{"compound": "Ti₂HfCN₂", "space_group": "I4mm, tetragonal", "method": "revPBE", "density of electronic states g(E) within roughly 0.2 eV on either side of the Fermi level [states/eV per atom]": 0.322}
{"compound": "PdAuAl₄", "space_group": "R-3m, rhombohedral", "system": "at 10 GPa", "method": "GGA-PBEsol", "density of electronic states g(E) within roughly 0.2 eV on either side of the Fermi level [states/eV per atom]": 0.329}
{"compound": "CuIn₂Te₄", "space_group": "I-4, tetragonal", "system": "+2% biaxial strain in the (100) plane, other dimensions held", "method": "GGA-PBEsol", "density of electronic states g(E) within roughly 0.2 eV on either side of the Fermi level [states/eV per atom]": 0.547, "energy relative to the unstrained structure [meV per atom]": 4.325, "average in-plane stress (σxx + σyy)/2 (tensile > 0) [GPa]": 1.211}
{"compound": "fluorite-type CoSi₂", "method": "rSCAN", "density of electronic states g(E) within roughly 0.2 eV on either side of the Fermi level [states/eV per atom]": 0.321, "Fermi velocity averaged over the Fermi surface [10⁵ m/s]": 7.908}
{"compound": "1H-CaAlSi", "system": "+1.5% biaxial strain in the (0001) plane", "method": "PBE+rVV10L", "density of electronic states g(E) within roughly 0.2 eV on either side of the Fermi level [states/eV per atom]": 0.340, "Fermi velocity averaged over the Fermi surface [10⁵ m/s]": 6.698, "energy relative to the unstrained structure [meV per atom]": 5.989, "average in-plane stress (σxx + σyy)/2 (tensile > 0) [GPa]": 2.839}
{"compound": "NaMoC₃", "space_group": "Pm-3m, cubic", "method": "r2SCAN+rVV10", "density of electronic states g(E) within roughly 0.2 eV on either side of the Fermi level [states/eV per atom]": 0.643}
{"compound": "TiTa", "space_group": "Cmmm, orthorhombic", "method": "GGA-PBE", "density of electronic states g(E) within roughly 0.2 eV on either side of the Fermi level [states/eV per atom]": 1.821, "Fermi velocity averaged over the Fermi surface [10⁵ m/s]": 3.463}
{"compound": "YHfRu₂", "space_group": "P4/mmm, tetragonal", "method": "rVV10", "density of electronic states g(E) within roughly 0.2 eV on either side of the Fermi level [states/eV per atom]": 0.407, "Fermi velocity averaged over the Fermi surface [10⁵ m/s]": 6.909}
{"compound": "orthorhombic NiGe", "space_group": "Pnma, orthorhombic", "system": "+0.75% biaxial strain in the (001) plane", "method": "AM05", "density of electronic states g(E) within roughly 0.2 eV on either side of the Fermi level [states/eV per atom]": 0.297}
{"compound": "PtFe₃", "space_group": "P2/m, monoclinic", "expt.": "PtFe3 (Cu3Au type, Pm-3m): ordered moment 2.7 μB (for Fe, 4.2 K, atomically ordered)", "method": "GGA-PBE", "density of electronic states g(E) within roughly 0.2 eV on either side of the Fermi level [states/eV per atom]": 0.743, "Fermi velocity averaged over the Fermi surface [10⁵ m/s]": 3.555, "electron spin polarization in an energy window around EF [%]": -55.95, "maximum site-projected spin moment [μB]": 2.762}
{"compound": "V₂W₃C₂N₃", "space_group": "Pm, monoclinic", "method": "AM05", "density of electronic states g(E) within roughly 0.2 eV on either side of the Fermi level [states/eV per atom]": 0.197}
{"compound": "PdZnAl4", "space_group": "I422", "method": "GGA-PBE", "density of electronic states g(E) within roughly 0.2 eV on either side of the Fermi level [states/eV per atom]": 0.365}
{"compound": "GeSiCSn", "space_group": "P3m1, trigonal", "method": "GGA-PBEsol", "density of electronic states g(E) within roughly 0.2 eV on either side of the Fermi level [states/eV per atom]": 0.068}
{"compound": "BeGeBi₂", "space_group": "R3m, rhombohedral", "method": "LDA", "density of electronic states g(E) within roughly 0.2 eV on either side of the Fermi level [states/eV per atom]": 0.161, "Fermi velocity averaged over the Fermi surface [10⁵ m/s]": 6.665}
{"compound": "Tb2BiO2", "space_group": "I4/mmm", "system": "+3% biaxial strain in the (100) plane", "method": "WC", "density of electronic states g(E) within roughly 0.2 eV on either side of the Fermi level [states/eV per atom]": 2.335, "electron spin polarization in an energy window around EF [%]": -94.52, "maximum site-projected spin moment [μB]": 5.827}
{"compound": "C15 ZrNi₂", "method": "LDA", "density of electronic states g(E) within roughly 0.2 eV on either side of the Fermi level [states/eV per atom]": 1.044}
{"compound": "ZrMg", "space_group": "P4/mmm", "system": "on the lattice of PdMg", "method": "GGA-PBEsol", "density of electronic states g(E) within roughly 0.2 eV on either side of the Fermi level [states/eV per atom]": 0.570, "Fermi velocity averaged over the Fermi surface [10⁵ m/s]": 4.413, "C11 [GPa]": 245.1, "C12 [GPa]": 150.4, "C13 [GPa]": 214.9, "C33 [GPa]": 178.3}
{"compound": "W₂MoGeSi₅", "space_group": "Cm, monoclinic", "system": "+3% uniaxial strain along [001], other dimensions held", "method": "GGA-PBE", "density of electronic states g(E) within roughly 0.2 eV on either side of the Fermi level [states/eV per atom]": 0.128, "energy relative to the unstrained structure [meV per atom]": 14.10, "uniaxial normal stress (compression negative) [GPa]": 10.61}
{"compound": "TiNb", "space_group": "Cmmm, orthorhombic", "method": "GGA-PBEsol", "density of electronic states g(E) within roughly 0.2 eV on either side of the Fermi level [states/eV per atom]": 1.721, "Fermi velocity averaged over the Fermi surface [10⁵ m/s]": 3.574}
{"compound": "GeBiSbTe₄", "space_group": "R3m, rhombohedral", "system": "-0.8% uniaxial strain along [1-100]", "method": "rev-vdW-DF2", "remark": "doubtful", "density of electronic states g(E) within roughly 0.2 eV on either side of the Fermi level [states/eV per atom]": 0.175}
{"compound": "AuInSSe", "space_group": "R3m, rhombohedral", "method": "PBE+D3", "density of electronic states g(E) within roughly 0.2 eV on either side of the Fermi level [states/eV per atom]": 0.491, "Fermi velocity averaged over the Fermi surface [10⁵ m/s]": 5.235}
{"compound": "WMo3C4", "space_group": "Imm2", "system": "+1.5% shear strain between [001] and [010]", "method": "GGA-PBEsol", "density of electronic states g(E) within roughly 0.2 eV on either side of the Fermi level [states/eV per atom]": 0.195, "energy relative to the unstrained structure [meV per atom]": 2.047, "shear stress τ [GPa]": 4.287}
{"compound": "SrCaCo₂O₄", "space_group": "I4/mmm, tetragonal", "system": "+0.75% biaxial strain in the (110) plane", "method": "GGA-PBE", "density of electronic states g(E) within roughly 0.2 eV on either side of the Fermi level [states/eV per atom]": 0.666, "electron spin polarization in an energy window around EF [%]": -74.82, "maximum site-projected spin moment [μB]": 1.772, "energy relative to the unstrained structure [meV per atom]": 0.700, "average in-plane stress (σxx + σyy)/2 (tensile > 0) [GPa]": 1.300}
{"compound": "TaZrCN", "space_group": "P3m1, trigonal", "method": "GGA-PBEsol", "density of electronic states g(E) within roughly 0.2 eV on either side of the Fermi level [states/eV per atom]": 0.716, "Fermi velocity averaged over the Fermi surface [10⁵ m/s]": 2.975}
{"compound": "LaAgPb₅", "space_group": "P4/mmm, tetragonal", "system": "+0.75% biaxial strain in the (001) plane", "method": "GGA-PBE", "density of electronic states g(E) within roughly 0.2 eV on either side of the Fermi level [states/eV per atom]": 0.468, "average in-plane stress (σxx + σyy)/2 (tensile > 0) [GPa]": 0.216}
{"compound": "MoH", "space_group": "P4₂/mmc, tetragonal", "method": "GGA-PBE", "density of electronic states g(E) within roughly 0.2 eV on either side of the Fermi level [states/eV per atom]": 0.573, "Fermi velocity averaged over the Fermi surface [10⁵ m/s]": 4.800}
{"compound": "SrAl₂SnO₆", "space_group": "P4/mmm, tetragonal", "method": "GGA-PBE", "density of electronic states g(E) within roughly 0.2 eV on either side of the Fermi level [states/eV per atom]": 0.278}
{"compound": "Cr3PtSeTe3", "space_group": "P3m1", "method": "revTPSS", "density of electronic states g(E) within roughly 0.2 eV on either side of the Fermi level [states/eV per atom]": 0.527, "electron spin polarization in an energy window around EF [%]": 49.56, "maximum site-projected spin moment [μB]": 3.440}
{"compound": "HfPtSe₂Te₂", "space_group": "P2/m, monoclinic", "method": "r2SCAN+D3(BJ)", "density of electronic states g(E) within roughly 0.2 eV on either side of the Fermi level [states/eV per atom]": 0.143}
{"compound": "ScNbSi", "space_group": "Fmmm, orthorhombic", "system": "+1.5% shear strain between [001] and [010]", "method": "GGA-PBEsol", "density of electronic states g(E) within roughly 0.2 eV on either side of the Fermi level [states/eV per atom]": 0.601, "energy relative to the unstrained structure [meV per atom]": 0.865, "shear stress τ [GPa]": 1.075}
{"compound": "Al₂Ti", "space_group": "Fm-3m, cubic", "method": "GGA-PBEsol", "density of electronic states g(E) within roughly 0.2 eV on either side of the Fermi level [states/eV per atom]": 0.639, "Fermi velocity averaged over the Fermi surface [10⁵ m/s]": 4.124, "GH [GPa]": 8.71, "E_VRH [GPa]": 25.17, "C11 [GPa]": 87.99, "C12 [GPa]": 68.98}
{"compound": "Nb₂Ta₃C₅", "space_group": "C2/m, monoclinic", "method": "r²SCAN", "density of electronic states g(E) within roughly 0.2 eV on either side of the Fermi level [states/eV per atom]": 0.332}